r2SCAN meta-GGA predicts that hexagonal Re (P6_3/mmc, #194) ((10-10)[-12-10] shear loading, all other σ_ij = 0) (remark: in r2SCAN the structure is unstable, or nearly so, even before it's strained) has a strain energy at 15.6% shear strain of 136.2 meV/atom, a strain energy at 17.5% shear strain of 159.4 meV/atom and a strain energy at 21% shear strain of 203.1 meV/atom.
r2SCAN meta-GGA gives hexagonal VSi2 (P6_222, #180) (C40 phase, under uniaxial tensile stress along [10-10]) an elastic strain energy per atom under a tensile strain of 15% of 203.4 meV/atom, an elastic strain energy per atom under a tensile strain of 17.5% of 252.9 meV/atom and an elastic strain energy per atom under a tensile strain of 20% of 299.2 meV/atom.
r2SCAN meta-GGA predicts that cubic RhAl (Pm-3m, #221) ((110)[001] shear loading, all other σ_ij = 0) has a strain energy at 1.4% shear strain of 1.0 meV/atom, a strain energy at 3.5% shear strain of 6.1 meV/atom, a strain energy at 7% shear strain of 24.1 meV/atom, a strain energy at 10.5% shear strain of 52.2 meV/atom, a strain energy at 14% shear strain of 89.0 meV/atom and a strain energy at 17.5% shear strain of 132.1 meV/atom.
r2SCAN meta-GGA gives FeAl (Pm-3m) (in shear on (110) along [001], other stresses relaxed) (remark: a lower, probably false magnetic state was set aside; run without spin, though a magnetic state lies lower at the highest stress; past the first instability in r2SCAN) a strain energy at 17.5% shear strain of 157.3 meV/atom, a strain energy at 21% shear strain of 214.3 meV/atom, a strain energy at 24.5% shear strain of 273.5 meV/atom, a strain energy at 28% shear strain of 333.0 meV/atom, a strain energy at 31.5% shear strain of 392.0 meV/atom and a strain energy at 35% shear strain of 449.5 meV/atom.